Calculated properties

- orthorhombic RbBaInI4 (rubidium barium indium iodide) (I2_12_12_1): G0W0@r2SCAN (with r2SCAN's spin-orbit coupling added) computed minimum direct band gap (G0W0+SOC) 4.73 eV, computed E_g,dir − E_g (G0W0+SOC) 0.27 eV
- Cs2SiTe4 (C2/m): G0W0@r2SCAN (with r2SCAN's spin-orbit coupling added) computed minimum direct band gap (G0W0+SOC) 2.64 eV, computed E_g,dir − E_g (G0W0+SOC) 0.09 eV
- rhombohedral Mg2ScSbO6 (R3): G0W0@r2SCAN (with r2SCAN's spin-orbit coupling added) computed minimum direct band gap (G0W0+SOC) 6.23 eV, computed E_g,dir − E_g (G0W0+SOC) 0.05 eV
- Ca2ScSbO6 (R3): G0W0@r2SCAN (with r2SCAN's spin-orbit coupling added) computed minimum direct band gap (G0W0+SOC) 6.83 eV, computed E_g,dir − E_g (G0W0+SOC) 0.16 eV
- NbVO5 (Cc): G0W0@r2SCAN (with r2SCAN's spin-orbit coupling added) computed minimum direct band gap (G0W0+SOC) 4.11 eV, computed E_g,dir − E_g (G0W0+SOC) 0.15 eV
- orthorhombic Li2HgSBr2 (Cmc2_1): G0W0@r2SCAN (with r2SCAN's spin-orbit coupling added) computed minimum direct band gap (G0W0+SOC) 5.57 eV, computed E_g,dir − E_g (G0W0+SOC) 0.08 eV
- tetragonal BeSiP2 (I-42d): G0W0@r2SCAN computed minimum direct band gap (G0W0+SOC) 2.12 eV, computed E_g,dir − E_g (G0W0+SOC) 0.00 eV
- triclinic Hg2CdO2(SO4) (P-1): G0W0@r2SCAN (with r2SCAN's spin-orbit coupling added) computed minimum direct band gap (G0W0+SOC) 3.80 eV, computed E_g,dir − E_g (G0W0+SOC) 0.25 eV
- rhombohedral CaHgO2 (calcium mercury oxide) (R-3m): G0W0@r2SCAN (with r2SCAN's spin-orbit coupling added) computed minimum direct band gap (G0W0+SOC) 4.74 eV, computed E_g,dir − E_g (G0W0+SOC) 0.47 eV
- orthorhombic In4S3 (indium sulfide) (Pnnm): G0W0@r2SCAN (with r2SCAN's spin-orbit coupling added) computed minimum direct band gap (G0W0+SOC) 1.34 eV, computed E_g,dir − E_g (G0W0+SOC) 0.00 eV
- BeHI (Cmc21): G0W0@r2SCAN (with r2SCAN's spin-orbit coupling added) computed minimum direct band gap (G0W0+SOC) 6.14 eV, computed E_g,dir − E_g (G0W0+SOC) 0.15 eV
- monoclinic K2SnGeH6 (P2_1/m): G0W0@r2SCAN (with r2SCAN's spin-orbit coupling added) computed minimum direct band gap (G0W0+SOC) 3.81 eV, computed E_g,dir − E_g (G0W0+SOC) 0.00 eV
- trigonal InGaS3 (indium gallium sulfide) (P3m1): G0W0@r2SCAN (with r2SCAN's spin-orbit coupling added) computed minimum direct band gap (G0W0+SOC) 2.31 eV, computed E_g,dir − E_g (G0W0+SOC) 0.02 eV
- BaPb2S3 (C2/m): G0W0@r2SCAN (with r2SCAN's spin-orbit coupling added) computed minimum direct band gap (G0W0+SOC) 1.71 eV, computed E_g,dir − E_g (G0W0+SOC) 0.04 eV
- demicheleite-(I) (bismuth sulfide iodide): G0W0@r2SCAN (with r2SCAN's spin-orbit coupling added) computed minimum direct band gap (G0W0+SOC) 1.92 eV, computed E_g,dir − E_g (G0W0+SOC) 0.03 eV
- Na3VO4 (Pmn21): G0W0@r2SCAN computed minimum direct band gap (G0W0+SOC) 7.09 eV, computed E_g,dir − E_g (G0W0+SOC) 0.05 eV
- orthorhombic SrCaTi2O6 (strontium calcium titanium oxide) (Ama2): G0W0@r2SCAN (with r2SCAN's spin-orbit coupling added) computed minimum direct band gap (G0W0+SOC) 3.92 eV, computed E_g,dir − E_g (G0W0+SOC) 0.00 eV
- rhombohedral tristrontium tungstate (R-3): G0W0@r2SCAN (with r2SCAN's spin-orbit coupling added) computed minimum direct band gap (G0W0+SOC) 5.27 eV, computed E_g,dir − E_g (G0W0+SOC) 0.16 eV
- rhombohedral TlSbO3 (R-3): G0W0@r2SCAN (with r2SCAN's spin-orbit coupling added) computed minimum direct band gap (G0W0+SOC) 4.44 eV, computed E_g,dir − E_g (G0W0+SOC) 0.00 eV
- monoclinic WSb2O6 (Pc): G0W0@r2SCAN (with r2SCAN's spin-orbit coupling added) computed minimum direct band gap (G0W0+SOC) 3.48 eV, computed E_g,dir − E_g (G0W0+SOC) 0.09 eV
- NaSrBiF6 (P3): G0W0@r2SCAN (with r2SCAN's spin-orbit coupling added) computed minimum direct band gap (G0W0+SOC) 7.56 eV, computed E_g,dir − E_g (G0W0+SOC) 0.48 eV
- orthorhombic Te2SeO7 (Pmn2_1): G0W0@r2SCAN (with r2SCAN's spin-orbit coupling added) computed minimum direct band gap (G0W0+SOC) 5.27 eV, computed E_g,dir − E_g (G0W0+SOC) 0.10 eV
- tetragonal Cs2HgS2 (cesium mercury sulfide) (I4/mmm): G0W0@r2SCAN (with r2SCAN's spin-orbit coupling added) computed minimum direct band gap (G0W0+SOC) 4.13 eV, computed E_g,dir − E_g (G0W0+SOC) 0.00 eV
- scheelite-type silver(I) perrhenate: G0W0@r2SCAN (with r2SCAN's spin-orbit coupling added) computed minimum direct band gap (G0W0+SOC) 4.16 eV, computed E_g,dir − E_g (G0W0+SOC) 0.12 eV